DFT results

[r²SCAN] amorphous oxide with a metal composition of In:Ga:Zn = 1:1:2, O atom (bonded to 2 In and 1 Zn; 3.91 Å from the defect) at interstitial H (charge +1; as a hydroxyl; nearest metals Zn at 2.4 Å, In at 2.6 Å, In at 2.7 Å, Zn at 2.9 Å and Zn at 3.0 Å) (remark: such values missed their lab check; a learned potential made the glass): ¹⁷O quadrupole coupling constant (C_Q) = 3.47 MHz, quadrupole asymmetry parameter η = 0.32
[LAK on r²SCAN geometries] amorphous InZnO_x (In/Zn = 5/1), O atom (bonded to 3 In; 3.18 Å from the defect) at interstitial H (charge -1; as a hydroxyl; nearest metals In at 2.6 Å, In at 2.7 Å, In at 2.7 Å, In at 3.0 Å and In at 3.1 Å) (remark: such values missed their lab check; a learned potential made the glass; it may ionize in a larger cell; metals trap two of the electrons, and in HSE06 such forms are almost never as stable as charge +1; includes a lasting rearrangement of the glass): ¹⁷O quadrupole coupling constant (C_Q) = 4.55 MHz